Q: What does PBEsol give for B2NP (P3m1)?
A: The bulk modulus K is 224 GPa.